Computed values

[r2SCAN] Ta2Os4BeSi (P4/mmm): density = 17.00 g/cm³, energy above competing phases = -40 meV/atom, cohesive energy = 7.51 eV/atom, states at Fermi level = 0.04 per eV per atom
[r2SCAN+rVV10] YAg2BiSe4 (Imma): density = 7.11 g/cm³, energy above competing phases = 28 meV/atom, cohesive energy = 3.86 eV/atom
[PBE] PdPtSi (P-62m): density = 12.41 g/cm³, energy above competing phases = -10 meV/atom, cohesive energy = 5.32 eV/atom, states at Fermi level = 0.19 per eV per atom
[PBE] HoWN3 (C2/c), no spin: density = 8.37 g/cm³
[r2SCAN+rVV10] Cs2CeI4Cl2 (I4/mmm): density = 4.35 g/cm³, energy above competing phases = 37 meV/atom, cohesive energy = 3.44 eV/atom
[r2SCAN] GdTiGe (P4/nmm): density = 7.17 g/cm³, states at Fermi level = 0.37 per eV per atom
[PBE] Co2Be7Si2 (R3m): density = 4.05 g/cm³, energy above competing phases = 33 meV/atom, cohesive energy = 4.31 eV/atom
[r2SCAN] NbMoB (Cmcm): density = 8.59 g/cm³, energy above competing phases = 42 meV/atom, cohesive energy = 6.64 eV/atom, states at Fermi level = 0.38 per eV per atom
[r2SCAN+U] NiCrF6 (R-3): density = 4.00 g/cm³, energy above competing phases = -33 meV/atom
[r2SCAN] LiSClO3 (P1): density = 1.77 g/cm³, energy above competing phases = 9 meV/atom, cohesive energy = 3.92 eV/atom
[r2SCAN] Hf7Ti5Sb4As2 (Immm): density = 10.08 g/cm³, energy above competing phases = 31 meV/atom, cohesive energy = 5.34 eV/atom, states at Fermi level = 0.47 per eV per atom
[r2SCAN] CaRu2 (Fd-3m): density = 7.49 g/cm³, energy above competing phases = 99 meV/atom, cohesive energy = 4.79 eV/atom, states at Fermi level = 0.86 per eV per atom
[r2SCAN+rVV10] Cs2BeSiO4 (Cm): density = 4.29 g/cm³, energy above competing phases = 38 meV/atom, cohesive energy = 5.34 eV/atom
[r2SCAN] MgMn2Ni3Si3 (Pnma): density = 5.69 g/cm³, energy above competing phases = 42 meV/atom, cohesive energy = 4.47 eV/atom, states at Fermi level = 0.46 per eV per atom
[r2SCAN] LiCuSe (F-43m): density = 5.08 g/cm³, energy above competing phases = 49 meV/atom, cohesive energy = 3.41 eV/atom
[PBE] hexagonal GdCu5: density = 8.64 g/cm³, cohesive energy = 3.74 eV/atom, states at Fermi level = 0.57 per eV per atom